orthorhombic CaAuCu (Imm2) was studied in PET-OMAD-S (machine-learned potential), where its ΔHf equals -0.45 eV per atom.

tetragonal PdIn2 (I4/mcm) was studied in HSE06, where its ΔHf equals -0.53 eV per atom.

hexagonal CaHOBr (P63mc) was studied in r2SCAN, where its ΔHf equals -2.23 eV per atom.

Within revTPSS, trigonal Cd3Hg3Se5Te (P3m1) (remark: doubtful: it includes the strain energy of another functional's geometry) is found to have a ΔHf of -0.32 eV per atom.

trigonal Sc2CuGa3 (P3m1) was studied in LDA (remark: doubtful: it includes the strain energy of another functional's geometry), where its ΔHf equals -0.62 eV per atom.

HfZr2SSe5 (P3m1) was studied in r2SCAN (remark: doubtful: it includes the strain energy of another functional's geometry), where its ΔHf equals -1.61 eV per atom.

Within PBEsol, rhombohedral Zn2Ga3ScO8 (R-3m) is found to have a ΔHf of -2.12 eV per atom.

YLuSi2O7 (C2) was studied in r²SCAN+D3(BJ)-ATM, where its ΔHf equals -3.53 eV per atom.

half-Heusler NbCoSn was studied in PBEsol, where its ΔHf equals -0.39 eV per atom.

cubic KSrHgAs (F-43m) was studied in WC, where its ΔHf equals -0.60 eV per atom.

tetragonal yttrium lithium fluoride (LiYF4) (P4/mmm) was studied in PET-MAD-S 1.6 (machine-learned potential), where its ΔHf equals -3.99 eV per atom.

Within optB88-vdW, orthorhombic ScRuGa (Imma) (remark: doubtful: it includes the strain energy of another functional's geometry) is found to have a ΔHf of -0.57 eV per atom.

Within PBEsol, monoclinic Pd3AgAu2O6 (P2/m) is found to have a ΔHf of -0.27 eV per atom.

cubic YZrLi2 (Fm-3m) was studied in r²SCAN+D3(BJ)-ATM, where its ΔHf equals 0.34 eV per atom.

tetragonal SrIrFeB2 (I-4m2) was studied in SevenNet-l3i5 (machine-learned potential), where its ΔHf equals -0.34 eV per atom.

BeZnS2 (Pmc21) was studied in r²SCAN+rVV10 (remark: doubtful: it includes the strain energy of another functional's geometry), where its ΔHf equals -1.12 eV per atom.